Simulation summary

When hexafluoroacetylacetone (enol) adsorbed on bare InP(110) (molecularly adsorbed at 0.68 per nm²) is calculated with r2SCAN+rVV10, the shortest O-In bond length between adsorbate and surface is 2.15 Å, the shortest C-P bond length between adsorbate and surface is 1.97 Å, the largest change in C-C bond length on adsorption is 0.128 Å, the largest change in C-O bond length on adsorption is 0.086 Å and the largest change in C-F bond length on adsorption is 0.021 Å.
We ran r2SCAN+rVV10 on CO bound to hydroxylated bixbyite-phase In₂O₃(111), areal density of bridging OH 3.4/nm² (molecularly adsorbed at 0.56 per nm²) (remark: at best metastable, as a reacted form is lower in r2SCAN+rVV10; a bond of the surface opens) and found that its shortest O-In bond length between adsorbate and surface is 2.38 Å, its shortest C-In bond length between adsorbate and surface is 2.21 Å, its shortest C-O bond length between adsorbate and surface is 1.31 Å and its largest change in C-O bond length on adsorption is 0.113 Å.
We ran r2SCAN+rVV10 on O2 adsorbed on bare In0.5Ga0.5As(110) (coverage 0.69 per nm², intact) (remark: the alloy is an ordered stand-in; a bond of the surface opens) and found that its shortest O-In bond length between adsorbate and surface is 2.39 Å, its shortest O-Ga bond length between adsorbate and surface is 1.91 Å, its shortest O-As bond length between adsorbate and surface is 1.86 Å and its largest change in O-O bond length on adsorption is 0.294 Å.